Calculated properties

ordered Cd0.5Zn0.5S (space group P-4m2)
functional: WC
CBM effective mass: 0.14 m_0

B2NP (space group P-4m2)
functional: r²SCAN
CBM effective mass: 0.31 m_0

CaMg2Sb2 (calcium magnesium antimonide) (space group P-3m1), -1.5% biaxial strain parallel to (0001), zero out-of-plane strain
functional: WC
CBM effective mass: 0.30 m_0

2H-Si, at 2 GPa
functional: rSCAN
CBM effective mass: 0.27 m_0
expt.: Si (phase not stated) at ambient pressure: electron mass = 0.19 m_e (lowest value of the anisotropic mass)